DFT results

CuInP2S6-type CuYP2Se6 monolayer, uniform polarization reversal at fixed lattice, starting with the dipole pointing up, s is the path length over all atoms
functional: r²SCAN+rVV10
remark: not checked against measurements
energy relative to the start at s = 0.23 Å: 8.6 meV per 10-atom cell
energy relative to the start at s = 0.48 Å: 27.3 meV per 10-atom cell
energy relative to the start at s = 0.69 Å: 36.4 meV per 10-atom cell
energy relative to the start at s = 1.04 Å: 17.3 meV per 10-atom cell
energy relative to the start at s = 1.5 Å: -3.4 meV per 10-atom cell
energy relative to the start at s = 1.8 Å: -3.6 meV per 10-atom cell